Computed values

Formula	Space group	Case	Functional	Remark	ΔE_sub [eV]
Au6Pd5	C2/m	Pt_{Pd} (next to 6 Au and 6 Pd), 1 in 15	optPBE-vdW	doubtful: it includes the strain energy of another functional's geometry	0.13
Pd4Sc5Si6	C2/m	Mg_{Sc} (12-fold site), 1 in 10	r²SCAN+D3(BJ)	-	1.83
CsCl-type HgCa	-	Ga_{Hg}, 1 in 16	DFT-r2SCAN	-	0.25
KBa3Nb4O12	P4/mmm	Cl substituting for O (site 3 of 3), 1 in 24	SCAN+rVV10	doubtful: it includes the strain energy of another functional's geometry	4.64
AuLaO3	P21/m	Zn_{Au}, 1 in 6	WC	doubtful: it includes the strain energy of another functional's geometry	-1.27
AuSnBi	P3m1	Li substituting for Sn, 1 in 9	DFT-PBEsol	doubtful: it relaxed to a cell whose proportions differ from the given one's by over 8%	-0.11
Pd2Y3	R-3	Hf_{Y} (10-fold site), 1 in 18	optB88-vdW	doubtful: it includes the strain energy of another functional's geometry	0.73
Ga4Cr	R-3m	W_{Cr}, 1 in 5	DFT-r2SCAN	-	0.22
wurtz-stannite Cu2MgSiSe4	-	Au_{Si}, 1 in 4	MACE-MPA-0 (machine-learned potential)	-	2.12
Sn2AlPt9	P4/mmm	Ni_{Pt} (site 3 of 4), 1 in 36	r²SCAN+rVV10	doubtful: it includes the strain energy of another functional's geometry	0.29
Co3Cu3S8	R-3m	Fe substituting for Cu (6-fold site), 1 in 6	DFT-r2SCAN	doubtful	-1.16
Ir2HfY	P4/mmm	Nb_{Hf}, 1 in 8	GAM	-	1.31
In3Y9N2	P-3m1	Cl_{N}, 1 in 4	DFT-PBEsol	-	1.76
AuFe3O	Cmcm	S_{O}, 1 in 6	DFT-r2SCAN	-	2.51
chalcopyrite cadmium silicon diarsenide	-	Be_{Cd}, 1 in 8	PET-MAD-S 1.6 (machine-learned potential)	-	0.26
InLa7	Fm-3m	Pb_{In}, 1 in 4	PET-MAD-S 1.6 (machine-learned potential)	-	-0.32
ScNi2Ge2	I4/mmm	Hf substituting for Sc, 1 in 5	PET-OMat-S (machine-learned potential)	-	0.56
BiIn7Au4	P-43m	Zn_{In} (site 1 of 3), 1 in 14	DFT-HSE06	-	0.25
SnAu2Ba2As	P-6m2	Ga_{As}, 1 in 4	DFT-PBEsol	doubtful	0.99
HfPtNi4	F-43m	Au substituting for Pt, 1 in 4	DFT-PBEsol	-	0.36
Ti2Co3Si	P63/mmc	Hf substituting for Ti, 1 in 12	DFT-PBEsol	-	-0.04
alpha-nickel(II) molybdate	-	Fe_{Ni} (site 2 of 2), 1 in 4	r²SCAN+rVV10	-	-0.33
Pt2ScY	P21/m	Ta_{Y}, 1 in 8	DFT-PBEsol	-	1.72
RuMg2H4	Cmcm	Li_{Mg}, 1 in 16	DFT (LDA)	doubtful: it includes the strain energy of another functional's geometry	0.93
GeSi11	P31m	Sb_{Si} (site 5 of 5), 1 in 66	DFT-HSE06	-	1.16
SnTi3	Pm-3m	In_{Sn}, 1 in 8	r²SCAN+SOC	doubtful: it includes the strain energy of another functional's geometry	0.52
niobium hemicarbide	Pnma	Ge_{C}, 1 in 8	DFT-HSE06	-	4.06
GaLa3O	R-3m	S_{O}, 1 in 7	MS0	doubtful: it includes the strain energy of another functional's geometry	3.37
CrCaF5	C2/m	Mn_{Cr} (site 1 of 2), 1 in 4	DFT-HSE06	doubtful: it includes the strain energy of another functional's geometry	1.34
Ga4GeSb2Te	I-42m	Al substituting for Ga, 1 in 16	PET-MAD-S 1.6 (machine-learned potential)	-	-0.02
Al6C3N2	R-3m	B_{C} (4-fold site), 1 in 12	PBEsol+D3(BJ)	doubtful: it includes the strain energy of another functional's geometry	2.23
In8P5Sb3	P1	As_{Sb} (site 1 of 3), 1 in 6	r²SCAN+SOC	doubtful: it includes the strain energy of another functional's geometry	-0.44